Calculated properties

Q: What does DFT (LDA) give for polar orthorhombic (Pca21) HfO2 with Al on 9.38% of the cation sites and V on 9.38% of the cation sites (stress-free, one quasi-random Hf26Al3V3O64 cell) (remark: linear only in small fields)?
A: The mean static dielectric constant at fixed strain is 31.2, the static dielectric constant for E ∥ a (long axis), clamped cell is 29.1, the ε_b at fixed strain (static) is 30.1 and the low-frequency dielectric constant along [001], the polar axis, at constant strain is 34.6.

Task: estimate the DFT (LDA) result for monoclinic (P21/c) HfO2 with Y on 6.25% of cation sites and H on 3.12% of anion sites (zero external stress, random alloy modelled by one Hf30Y2O62H2 SQS).
Answer: mean static dielectric constant at fixed strain 17.0, ε_min^S (static, smallest principal value) 14.1, intermediate principal clamped static permittivity ε^S 17.7 and highest principal component of the static clamped-strain permittivity 19.2

Q: What does DFT (r2SCAN) give for monoclinic Hf0.25Zr0.75O2, space group P21/c, doped with aluminum (12.5% of cation sites) and containing 3.12% compensating oxygen vacancies (zero external stress, random alloy modelled by one Zr21Hf7Al4O62 SQS)?
A: The mean static dielectric constant at fixed strain is 19.6, the ε_min^S (static, smallest principal value) is 16.0, the intermediate principal clamped static permittivity ε^S is 21.2 and the highest principal component of the static clamped-strain permittivity is 21.7.

Q: What does hybrid DFT (HSE06) give for Gd,Si-codoped m-Hf0.5Zr0.5O2 (P21/c), 6.25% Gd and 3.12% Si per cation site, compensating V_O on 1.56% of O sites (zero external stress, random alloy modelled by one Zr15Hf14Gd2SiO63 SQS)?
A: The mean static dielectric constant at fixed strain is 17.9, the ε_min^S (static, smallest principal value) is 15.5, the intermediate principal clamped static permittivity ε^S is 18.3 and the highest principal component of the static clamped-strain permittivity is 20.1.

Q: What does DFT-PBEsol give for Y/Sb co-substituted anatase TiO2 with 1 Y and 1 Sb on the Ti sublattice per 16 f.u. (stress-free C2 cell, most stable atomic arrangement found, axes from the ideal anatase lattice (a ≤ b), evaluated for a single domain at 0 K with strain clamped) (remark: the same calculation in r2SCAN+rVV10 missed its lab check; the cell is polar, so this may be a frozen ferroelectric's response)?
A: The ⟨ε_s⟩ is 47.7, the static relative permittivity along the a axis is 58.5, the static dielectric tensor component ε_bb is 58.5 and the zero-frequency relative permittivity for E ∥ c is 26.3.

Q: What does DFT (r2SCAN) give for tetragonal (P42/nmc) ZrO2 with Zn on 6.25% of the cation sites and W on 6.25% of the cation sites (stress-free, one quasi-random Zr28Zn2W2O64 cell) (remark: the same calculation in r2SCAN+rVV10 missed its lab check; the tetragonal cell is distorted, and is tetragonal only on average)?
A: The mean static dielectric constant at fixed strain is 50.4, the ε_min^S (static, smallest principal value) is 20.0, the intermediate principal clamped static permittivity ε^S is 62.7 and the highest principal component of the static clamped-strain permittivity is 68.6.

Task: estimate the DFT (r2SCAN) result for La/Mo co-doped tetragonal HfO2 (P42/nmc) with 12.5% La and 6.25% Mo on the cation sites (zero external stress, random alloy modelled by one Hf26La4Mo2O64 SQS) (remark: the same calculation in r2SCAN+rVV10 missed its lab check; the tetragonal cell is distorted, and is tetragonal only on average).
Answer: mean static dielectric constant at fixed strain 32.7, ε_min^S (static, smallest principal value) 22.1, intermediate principal clamped static permittivity ε^S 35.6 and highest principal component of the static clamped-strain permittivity 40.3

Q: What does DFT-PBEsol give for La,Gd-codoped m-Hf0.5Zr0.5O2 (P21/c), 6.25% La and 6.25% Gd per cation site, compensating V_O on 3.12% of O sites (zero external stress, random alloy modelled by one Hf14Zr14La2Gd2O62 SQS)?
A: The mean static dielectric constant at fixed strain is 20.6, the ε_min^S (static, smallest principal value) is 17.6, the intermediate principal clamped static permittivity ε^S is 21.6 and the highest principal component of the static clamped-strain permittivity is 22.7.

Task: estimate the DFT-PBEsol result for a 16-formula-unit rock-salt MgO cell with 1 Ge on the Mg sublattice and 1 empty Mg site (lowest-energy arrangement among those sampled, no residual stress, space group I4/mmm, pseudocubic axes a ≤ b ≤ c, single domain, 0 K, constant-strain conditions) (remark: the same calculation in r2SCAN+rVV10 missed its lab check; r2SCAN+rVV10 misses the rise in permittivity seen in real (Be,Mg)O films).
Answer: ⟨ε_s⟩ 11.0, static relative permittivity along the a axis 11.7, static dielectric tensor component ε_bb 11.7 and zero-frequency relative permittivity for E ∥ c 9.68